{"compound": "Ca2TaPt4Si3", "space_group": "P-4m2, no. 115", "method": "optB86b-vdW", "density of states within about 0.2 eV of the Fermi level [states/eV per atom]": 0.677}
{"compound": "In3Al3As4Sb2", "space_group": "Cm, no. 8", "method": "B1WC", "calculated smallest direct gap [eV]": 0.660}
{"compound": "PdTa2O6", "space_group": "Cmmm, no. 65", "method": "DFT (LDA)", "density of states within about 0.4 eV of the Fermi level [states/eV per atom]": 0.401}
{"compound": "RbTmO2", "space_group": "R-3m", "method": "DFT-PBEsol", "energy of formation [eV per atom]": -2.53}